r2SCAN+rVV10 gives a single ruthenium adatom on the (111) surface of rhodium with quarter-monolayer chlorine coverage (remark: this method missed its lab check on metal adatoms; the adatom is metastable, as it's lower once it enters or rearranges the surface; functionals disagree on its spin; the slab's magnetism may be an artefact; the added element's arrangement is assumed) an adatom adsorption energy, E_ads = E(slab+atom) − E(slab) − E(atom) of -4.799 eV.
r2SCAN with HSE06 band edges predicts that S replacing O (SO) in bixbyite indium sesquioxide has a zero-phonon line energy E_ZPL for capture of an electron by the defect with charge +1 of 1.44 eV, a lattice relaxation energy for electron capture by the +1 charge state of 1.04 eV, a mean energy of the phonons coupled to electron capture by a center of charge +1 of 48 meV, a lower limit of the Huang-Rhys parameter for electron capture at q = +1 of 21.6 and a classical barrier for electron capture by multiphonon emission at a center of charge +1 of 0.04 eV.